Computed values

Task: estimate the r2SCAN result for H_i in a-InGaZnO4 (in charge state -1, bonded as H–O(Zn)2(In) with O–Zn 1.96, 2.10 Å and O–In 2.25 Å, next O 1.97 Å from H) (remark: a learned potential made the glass; this method's wavenumbers just missed their lab check).
Answer: harmonic O-H stretch wavenumber 3482 cm-1, O-H bond length 0.978 Å and Bader charge of H 0.59 e

Q: What does ωB97X-D3(BJ) give for gaseous MoO2H⁺ (triplet, rearranged, cation of: hydridodioxomolybdenum)?
A: The Hirshfeld charge on the Mo atom is 1.27 e, the least positive Hirshfeld charge on one O atom is -0.30 e, the most positive Hirshfeld charge on one O atom is -0.21 e, the Hirshfeld charge on the H atom is 0.24 e, the Hirshfeld spin population on the Mo atom is 1.95 and the lowest Hirshfeld spin population on one O atom is -0.05.

Task: estimate the transition-state theory on HSE06-D3(BJ)//r2SCAN+rVV10 result for MoCl5 adsorbed on a full inhibitor layer of butanethiol (bound by BuSH + OH* → C4H9S* + H2O; 3.3 per nm²) on amorphous HfO2 film surface with an areal OH density of 6.7/nm² (1.19 nm² supercell, gas pressure 10 Pa) (remark: not checked against measurements; one patch of a glass that a learned potential made; with estimated vibrations).
Answer: log10 of the equilibrium fractional coverage by the intact molecule, ignoring reactions (400 °C) -2.5

Task: estimate the r2SCAN ΔSCF on r2SCAN+rVV10 geometries result for an N atom (bonded to O and Co, and to Si of the surface) of intact adsorbed Co(CO)3(NO) on clean Si(100)-p(2×2) surface with asymmetric dimers (at a coverage of 0.85/nm²) (remark: its lab check passed, but had no case like this; less sure, as electrons probably drifted into a level that the hole pulls down).
Answer: core-level N 1s binding energy (from the vacuum level of the adsorbate-free surface, calibrated to one measured line) 402.96 eV

Q: What does HSE06 on r2SCAN geometries give for an In atom (neighbours O at 2.11, 2.23, 2.23, 2.26, 2.29 and 2.33 Å; nearest metal Zn at 3.18 Å; 4.82 Å from the defect) at an O vacancy (charge +1; the missing O was bonded to 2 In and 2 Ga; nearest metals Ga at 1.9 Å, In at 2.0 Å, In at 2.6 Å, Ga at 2.7 Å and Zn at 3.0 Å) in amorphous In-Ga-Zn oxide (In:Ga:Zn = 2:3:1) (remark: not checked against measurements; a learned potential made the glass; this method's Ga and In couplings were 30 to 70% too small in two measured radicals; the isotropic part lacks core polarization; this form is never the stable one in HSE06)?
A: The isotropic ¹¹⁵In hyperfine coupling is 27.9 MHz, the principal ¹¹⁵In hyperfine value (smallest in size) is 26.7 MHz, the principal ¹¹⁵In hyperfine value (middle in size) is 27.0 MHz and the principal ¹¹⁵In hyperfine value (largest in size) is 29.8 MHz.

Task: estimate the r2SCAN result for Ta interstitial in a-Ta4N5 (optimized from starting points in the largest free-volume pockets, avg. over sites) (remark: a learned potential made the glass).
Answer: Bader charge of Ta (at the easiest hop's saddle) 1.75 e, Bader volume of Ta (at the easiest hop's saddle) 13.2 Å³, magnetic moment of Ta (at the easiest hop's saddle) 0.0 μB and distance from Ta to its nearest atom (at the easiest hop's saddle) 1.99 Å

Task: estimate the rev-vdW-DF2 result for the reaction CH3O* → CH3* + O* on Si-terminated PtSi(011) (axes b < a < c) (remark: this method missed its lab check).
Answer: activation barrier from the adsorbed reactant 2.16 eV

Task: estimate the PBEsol on r2SCAN geometries result for Cu interstitial in a-ZnSnO3 (mean over the most stable site of each cell) (remark: not checked against measurements; a learned potential made the glass).
Answer: transition level above valence band (+2/+1) 0.44 eV

Task: estimate the r2SCAN-D4//ωB97X-D3(BJ) result for the gas-phase dissociative ionization e⁻ + Si(iPr)4 → Si(iPr)3 + iPr⁺ + 2 e⁻ (remark: not checked against measurements).
Answer: thermochemical threshold energy at 0 K 10.50 eV

Task: estimate the r2SCAN + SOC + Boltzmann transport with a constant relaxation time result for ZrCoP (Pnma) (r2SCAN structure, axes b < a < c) (remark: the same calculation in r2SCAN missed its lab check on Hall coefficients for a constant mean free path).
Answer: ordinary weak-field Hall coefficient at 295 K (negative if electron-like) (field along a) -166 ×10⁻¹⁰ m³/C, ordinary weak-field Hall coefficient at 295 K (negative if electron-like) (field along b) 14.3 ×10⁻¹⁰ m³/C, ordinary weak-field Hall coefficient at 295 K (negative if electron-like) (field along c) 111 ×10⁻¹⁰ m³/C and ordinary weak-field Hall coefficient at 295 K (negative if electron-like) (averaged over directions) -13.7 ×10⁻¹⁰ m³/C

Q: What does r2SCAN+rVV10 give for the reaction Ru(tmm)(CO)3 → Ru(tmm)(CO)2* + CO* (Ru(tmm)(CO)3 = tricarbonyl(trimethylenemethane)ruthenium) at a full inhibitor layer of butanethiol (bound by BuSH → C4H9S* + ½ H2; 6.1 per nm²), less one molecule per cell, on pristine Co(0001) (in-plane cell area 1.47 nm²) (remark: not checked against measurements; a spectator ligand has slipped on or left its metal)?
A: The reaction energy (from the separated reactants to the adsorbed products) is 0.27 eV.

Q: What does r2SCAN give for a Ga atom (neighbours O at 1.89, 1.94, 1.95 and 2.05 Å; H at 1.62 Å; nearest metal Ga at 2.73 Å; 1.62 Å from the defect) at interstitial H (charge -1; as H on metal; nearest metals Ga at 1.6 Å, Ga at 2.0 Å, Ga at 2.7 Å, Ga at 2.8 Å and Ga at 3.2 Å) in amorphous Ga2O3 (remark: not checked against measurements; a learned potential made the glass; usually not the lowest form at this charge; without the cell's charged background, about 0.2 eV higher per unit of positive charge; with the core hole its sign may differ)?
A: The initial-state Ga 1s binding-energy shift (relative to its element's mean in the defect-free film) is 0.01 eV and the initial-state Ga 1s binding-energy shift (relative to the same atom without the defect) is 0.10 eV.